1. HfTiCu (I4mm), -3% uniaxial strain along [100]: r²SCAN lowest zone-center optical phonon frequency (negative if imaginary) 138.8 cm⁻¹
2. hexagonal MgAuAs (P6_3mc): r²SCAN ΔH_f -0.39 eV atom⁻¹
3. rhombohedral Ge3Bi2S6 (R3m): r2SCAN+rVV10 ΔH_f -0.30 eV atom⁻¹
4. SrCa5Te6 (C2/m): rSCAN (remark: doubtful: it includes the strain energy of another functional's geometry) ΔH_f -1.92 eV atom⁻¹
5. rhombohedral InCrO2 (R-3m), +1% equibiaxial strain in (11-20): r²SCAN electronic density of states near the Fermi level (within about 0.2 eV) 0.029 states/eV per atom, highest spin magnetic moment among all atomic sites 2.606 μB, E(ε) − E(0) 2.851 meV atom⁻¹, mean in-plane stress σ_∥ (positive = tensile) 3.521 GPa
6. YSF (Pnma): GGA-PBEsol static k value 11.8
7. triclinic W4Se5STe2 (P1): HISS computed E_gap 1.42 eV
8. orthorhombic WMoRu2 (Pmmm), lattice fixed to that of WMoPt2: DFT-LDA electronic density of states near the Fermi level (within about 0.2 eV) 1.192 states/eV per atom, average band velocity magnitude at E_F 4.447 10⁵ m/s
9. monoclinic SrPb2O2I2 (C2/m): vdW-DF-cx lowest zone-center optical phonon frequency (negative if imaginary) 41.52 cm⁻¹
10. tetragonal Ca2AgGa (P4/mmm): PET-OMat-S (machine-learned potential) incompressibility 39 GPa
11. Sn2SSe (Pmn21): rVV10 ΔH_f -0.54 eV atom⁻¹
12. orthorhombic Hf6NbCr2In3 (Cmmm): LDA (VWN) computed E_gap 0.00 eV
13. BaPtSn2 (R-3m): r²SCAN ρ_0λ within the basal plane 16.92 10⁻¹⁶ Ω m², ρ × λ parallel to the c axis 41.32 10⁻¹⁶ Ω m²
14. monoclinic BiAsTe2S (P2/m): r2SCAN+D3(BJ) (remark: without LO-TO splitting) highest Γ-point phonon frequency 245 cm⁻¹
15. orthorhombic Mg3SSe2 (Immm), 5 GPa: r²SCAN distance from sulfur to the furthest atom in its first coordination sphere 2.635 Å, dilatation ΔV/V -6.014 %
16. monoclinic ZrTi3Si4 (Cm): r²SCAN mass per unit volume 4.633 g/cm3, average nearest-neighbour interatomic distance 2.493 Å, lattice constant a 7.182 Å, b lattice parameter 7.281 Å, c-axis lattice parameter 5.088 Å, conventional unit-cell parameter β 110.7 degrees
17. tetragonal YRe2Ga2C (P4/mmm): MACE-MPA-0 (machine-learned potential) mean atomic volume 15.4 Å³ per atom
18. cubic CuBC4N4 (P-43m): GW (G0W0@r2SCAN) computed E_gap 5.17 eV
19. tetragonal Mg2ZrPd (P4/mmm): mBEEF ΔH_f -0.37 eV atom⁻¹
20. orthorhombic SrZnNiSi2N (F222): PBEsol+DMFT computed E_gap 0.00 eV
21. cubic HgAt (F-43m), lattice fixed to that of AgAt: GGA-PBEsol (remark: without LO-TO splitting) highest Γ-point phonon frequency 110 cm⁻¹
22. tetragonal Be3ZnO4 (I-42m): r²SCAN mean atomic volume 8.0 Å³ per atom
23. CaLa2Ru (R-3m): HSE ΔH_f -0.19 eV atom⁻¹
24. cubic perovskite BaNbO3 (Pm-3m), at 15 GPa: GGA-PBEsol (remark: without LO-TO splitting) highest Γ-point phonon frequency 641 cm⁻¹
25. orthorhombic In4AlSbP4 (Imm2): BEEF-vdW mean atomic volume 27.3 Å³ per atom
26. monoclinic SnPt2S2TeSe3 (Cm): DFT-LDA (remark: doubtful: it includes the strain energy of another functional's geometry) ΔH_f -0.40 eV atom⁻¹
27. rhombohedral BiGaF6 (R-3), +1% equibiaxial strain in (11-20), other strain components zero: r²SCAN (remark: doubtful: it relaxed to a cell whose proportions differ from the given one's by over 8%) E(ε) − E(0) 0.612 meV atom⁻¹, mean in-plane stress σ_∥ (positive = tensile) 0.685 GPa
28. CdSc2Ag (P4/mmm): r²SCAN mass per unit volume 6.165 g/cm3, average nearest-neighbour interatomic distance 2.980 Å, lattice constant a 3.427 Å, c-axis lattice parameter 7.113 Å, ⟨d_NN⟩ (Sc site, 14-fold coordination) 3.205 Å
29. rhombohedral GaBAs2 (R3m), -0.5% equibiaxial strain in (10-10): GGA-PBEsol E(ε) − E(0) 0.731 meV atom⁻¹, mean in-plane stress σ_∥ (positive = tensile) -1.116 GPa
30. orthorhombic NaBO2 (Cmc2_1), uniaxial strain ε = -3% along [010]: DD-RSH-CAM computed E_gap 9.30 eV
31. monoclinic SrH2GeO2BrCl (Cm): evGW0@r2SCAN computed E_gap 4.84 eV
32. hexagonal InCu (P6_3/mmc), 10 GPa: SOGGA electronic density of states near the Fermi level (within about 0.2 eV) 0.414 states/eV per atom, average band velocity magnitude at E_F 10.65 10⁵ m/s